Formula  Space group  Theory  Formation energy [eV/atom]
Cs₂(SH)Cl  P4/nmm  r²SCAN+rVV10  -1.5
lanthanum antimonide (LaSb₃)  C2/m  r²SCAN+rVV10  -0.7
manganese titanium selenide (MnTi₄Se₈)  R3̄m  r²SCAN  -1.2
yttrium nickel germanide (Y₂Ni₃Ge₂)  C2/m  r²SCAN  -0.6
Ba₈NiAu₂ intermetallic  C2/m  r²SCAN+rVV10  -0.2
MoMn₄Al intermetallic  F4̄3m  r²SCAN  0.0
potassium gold chloride (KAuCl₂)  R3̄m  r²SCAN+rVV10  -1.2
CaMg4  Immm  r²SCAN  0.0
CaPdSn intermetallic  Pnma  r²SCAN  -0.8
barium ruthenium niobium oxide (Ba₄Ru₃NbO₁₂)  R3̄m  r²SCAN  -2.4
RbAgCoCl6  C2  r²SCAN+U+rVV10  -1.0
ordered BaIn₀.₅Ga₂Al₁.₅  P4̄m2  r²SCAN  -0.4
yttrium magnesium palladium oxide (Y₂MgPdO₆)  P2₁/c  r²SCAN  -2.7
Sc₄PdCu₂Ag intermetallic  R3̄m  r²SCAN  -0.4
rubidium silver cerium chloride (RbAg₂CeCl₈)  P1̄  r²SCAN+rVV10  -1.6
sodium silver copper fluoride (NaAgCu₂F₈)  I4̄  r²SCAN+U  -1.8